DFT results

Within r²SCAN, Sc2Rh4Ag2B (space group I4/mmm) is found to have a mass per unit volume of 9.047 g/cm^3, a ⟨dNN⟩ of 2.249 Å, a unit cell dimension a of 5.817 Å, a lattice parameter c of 7.898 Å and a nearest-neighbor distance averaged over Ag atoms of 2.153 Å.
Within r²SCAN, Fe2Ge3Sc4Si (space group Cm, #8) is found to have a mass per unit volume of 5.162 g/cm^3, a ⟨dNN⟩ of 2.552 Å, a unit cell dimension a of 6.655 Å, a unit-cell edge length b of 8.215 Å, a lattice parameter c of 6.652 Å and a conventional unit-cell parameter β of 108.0 deg.